Si(110), with one H on each top Si atom, then modified (added HF: 4.8 per nm²), recoil ejection of SiF3 from the surface, kick along the outward normal to the group SiF3 as a whole, which has 1 Si-Si bond to the surface and whose Si lies 1.43 Å below the highest atom, 1.25 nm² cell at 0 K by HSE06 on r2SCAN geometries (remark: the same calculation in r2SCAN missed its lab check on differences between elements' cohesive energies) => frozen-atom removal energy (to take neutral SiF3 far away with every atom frozen) 3.10 eV
m-HfO2(-111) (bare, then O exchanged for 2 Br, 5.3/nm²), recoil ejection of HfBr2 from the surface, outward-normal kick to the whole HfBr2 group, 3 Hf-Br and 1 Hf-O bonds to the surface, Hf 2.07 Å below the highest atom, 1.31 nm² cell, 0 K by HSE06 on r2SCAN geometries (remark: not checked against measurements) => frozen-atom removal energy (to take neutral HfBr2 far away with every atom frozen) 11.04 eV